DFT results

compound  space group  theory  ΔEf [eV per atom]
V6FeNi  Pm-3  DFT (r2SCAN)  -0.13